DFT results

compound & space group & case & functional & remark & result & measured \\
\hline
F$_{6}$RbTe & - & (11$\bar{2}$0)-oriented film, about 8 Å thick, orientation given in the ordered crystal's axes, with chlorine in place of the outermost fluorine & SOGGA & doubtful: the average over energy may be far from the value at the Fermi level itself, and can even change the other way & near-Fermi-level density of states (DOS, window half-width ≈ 0.2 eV) 0.679 states/eV per atom & - \\
FeRh2Se4 & P-1 & Au substituting for Fe, 1 in 4 & DFT-LDA & doubtful: the moment doesn't fit the electron count, so bands are partly filled on this k-mesh & theoretical gap between the highest occupied and lowest unoccupied levels 0.000 eV & - \\
ordered PbS$_{0.4}$Se$_{0.6}$ & #71 & - & r2SCAN+SOC & - & E$_{form}$ -0.57 eV/atom & - \\
Cu$_{4}$HfY & #123 & - & WC & - & near-Fermi-level density of states (DOS, window half-width ≈ 0.4 eV) 0.414 states/eV per atom & - \\
Cl$_{4}$F$_{2}$SnTl$_{2}$ & #12 & Hg atom occupying a Tl lattice site, site fraction 1/8 & r2SCAN meta-GGA & - & total spin moment per cell 1 Bohr magnetons; max. atomic spin moment m$_{s}$ 0.558 Bohr magnetons & - \\
ScZrZn2 & Cmcm & (010) surface, 9.3 Å film & DFT (PBEsol) & - & near-Fermi-level density of states (DOS, window half-width ≈ 0.2 eV) 1.046 states/eV per atom & - \\
Cu$_{4}$Pt & #87 & (001) facet, 7.4 Å thick layer & SOGGA & - & surface energy γ 2.01 J/m² & - \\
CaV2Ga4 & I4/mmm & (101) surface, 4.0 Å film & r2SCAN+SOC & - & theoretical VBM–CBM gap 0.00 eV & - \\
chalcopyrite P$_{2}$SiZn & - & - & WC & - & theoretical widest DOS gap near the Fermi level E$_{F}$ 1.202 eV; theoretical gap between the highest occupied and lowest unoccupied levels 1.202 eV & band gap 2.14 eV (124 K, pseudodirect or indirect, weak, E perpendicular to c, possibly defect-related, absorption) \\
GeSbTe3 & C2/m & - & DFT-LDA & - & near-Fermi-level density of states (DOS, window half-width ≈ 0.4 eV) 0.382 states/eV per atom & - \\
corundum-type In$_{2}$O$_{3}$ & - & Li atom occupying an In lattice site, 25% Li substitution & mTASK & - & total spin moment per cell 2 Bohr magnetons; max. atomic spin moment m$_{s}$ 0.420 Bohr magnetons & - \\
HfNb$_{2}$Sn & #11 & - & HSE12s & - & near-Fermi-level density of states (DOS, window half-width ≈ 0.2 eV) 0.644 states/eV per atom & - \\
AlNb$_{2}$ & #140 & - & HSEsol & - & near-Fermi-level density of states (DOS, window half-width ≈ 0.4 eV) 0.528 states/eV per atom & - \\
CoFe$_{2}$MnNi$_{2}$ & #99 & (110) facet, 3.5 Å thick layer & DFT (PBEsol) & - & electron work function 4.69 eV & - \\
AlNNiSc & #129 & (100) facet, 9.9 Å thick layer & HSE06 hybrid DFT & doubtful: it includes the strain energy of another functional's geometry & surface energy γ 1.58 J/m² & - \\
Al$_{4}$CoCu$_{2}$ & #166 & (11$\bar{2}$0) facet, 5.5 Å thick layer & DFT (PBEsol) & doubtful & spin polarization ratio near the Fermi energy -19.37 % & - \\
Ta3B4 & Immm & Sc substituting for Ta (7-fold site), 1 in 15 & DFT (PBEsol) & - & near-Fermi-level density of states (DOS, window half-width ≈ 0.4 eV) 0.243 states/eV per atom & - \\
Br$_{2}$CoO$_{3}$Sb$_{2}$ & - & S atom occupying an O lattice site (site 2 of 2) in a sheet, site fraction 1/12 & DFT (PBEsol) & not the ground state; doubtful & electron affinity (EA) 4.60 eV & - \\
CY$_{5}$ & #166 & neutral interstitial C, cell size N$_{atoms}$ = 24 & BEEF-vdW & - & near-Fermi-level density of states (DOS, window half-width ≈ 0.4 eV) 1.186 states/eV per atom & - \\
GaLaRh & #194 & - & r2SCAN meta-GGA & - & near-Fermi-level density of states (DOS, window half-width ≈ 0.4 eV) 0.708 states/eV per atom & - \\
YRhAl4Ge2 & R-3m & (11-20) surface, 10.2 Å film & DFT (PBEsol) & - & surface energy γ 1.38 J/m² & - \\
TaRu3Al2 & P4/mmm & Zr substituting for Ta, 1 in 4 & DFT-LDA & - & near-Fermi-level density of states (DOS, window half-width ≈ 0.4 eV) 0.483 states/eV per atom & - \\
SSe$_{3}$SnTa & #6 & two-dimensional crystal, number of layers: 4 & HSEsol & - & near-Fermi-level density of states (DOS, window half-width ≈ 0.2 eV) 0.319 states/eV per atom & - \\
fcc Ir & Fm-3m & Zr substituting for Ir, 1 in 27 & r2SCAN meta-GGA & - & near-Fermi-level density of states (DOS, window half-width ≈ 0.4 eV) 0.859 states/eV per atom & - \\